First-principles data

[BLYP] monoclinic In2Ga3AlN6 [Cm, no. 8], tin-on-indium substitution (site 2 of 2), 1-in-6 replacement (remark: doubtful: it includes the strain energy of another functional's geometry): substitutional energy = 1.33 eV
[GGA-PBE] cubic ZrPdSn [F-43m, no. 216], phosphorus-on-tin substitution, 1-in-8 replacement: substitutional energy = 0.55 eV
[r²SCAN] CsCl-type BeCo, aluminum-on-beryllium substitution, 1-in-16 replacement: substitutional energy = -0.47 eV
[GGA-PBE] zinc-blende AlP [F-43m], Zn substituting for Al, 1 in 27: substitutional energy = 1.64 eV
[PBE+D3] trigonal GaAl2P2As [P3m1, no. 156], mercury-on-aluminum substitution (next to 3 As and 1 P), 1-in-8 replacement (remark: doubtful: the cell isn't fully relaxed): substitutional energy = 2.03 eV
[DFT-LDA] tetragonal TaWMo [I4mm, no. 107], niobium-on-tantalum substitution, 1-in-9 replacement (remark: doubtful: it includes the strain energy of another functional's geometry): substitutional energy = 0.21 eV
[PET-OMAD-S (machine-learned potential)] trigonal InGaAsSb [P3m1, no. 156], silicon-on-arsenic substitution, 1-in-9 replacement: substitutional energy = 0.77 eV
[optB88-vdW] Sn3CGe2 [P3m1], Sb substituting for Sn (next to 4 Ge), 1 in 12 (remark: doubtful: it includes the strain energy of another functional's geometry): substitutional energy = 0.27 eV
[GGA-PBEsol] rhombohedral ordered Zr0.5Ti0.5N [R-3m, no. 166], lead-on-titanium substitution, 1-in-7 replacement: substitutional energy = 7.98 eV
[DFT-LDA] Mo2SSeTe2 [P3m1], Fe substituting for Mo (next to 3 S and 3 Te), 1 in 8 (remark: doubtful: it includes the strain energy of another functional's geometry): substitutional energy = 1.91 eV
[PET-OMat-S (machine-learned potential)] monoclinic ordered Ge0.75Si0.25O2 [C2/m, no. 12], gallium-on-silicon substitution, 1-in-4 replacement: substitutional energy = 3.75 eV
[optB88-vdW] cubic lead metasilicate (PbSiO3) [Pm-3m, no. 221], nitrogen-on-oxygen substitution, 1-in-24 replacement (remark: doubtful: it includes the strain energy of another functional's geometry): substitutional energy = 4.66 eV